compound; case; theory; R_Cr–P [angstrom]
gaseous Cr(PF3)⁻; sextet, anion of: (trifluorophosphine)chromium; ωB97X-D3(BJ); 2.753